compound; system; functional; remark; excess stress per surface in the direction of the 5.21 Å cell edge (positive values tensile) [N/m]; excess in-plane normal force per unit width per face perpendicular to the 5.21 Å cell edge (positive in tension) [N/m]; absolute excess shear stress per surface along the 5.21 Å lattice vector [N/m]
a free-standing (001) film of 6 cation layers cut from polar orthorhombic (Pca21) ZrO2; polar axis c, at +3% biaxial strain, bare, faces named by its polarization as cut; r²SCAN+rVV10; "not checked against measurements; the film left that phase as it relaxed, and what it became depends on the search"; -7.12; -3.08; 0.01
a free-standing (201) film of 3 cation layers cut from antipolar orthorhombic (Pbca) HfO2; indexed on a 10.0 × 5.2 × 5.0 Å cell, bare; r²SCAN+rVV10; "not checked against measurements; the film left that phase as it relaxed, and what it became depends on the search"; -1.35; 6.75; 0.69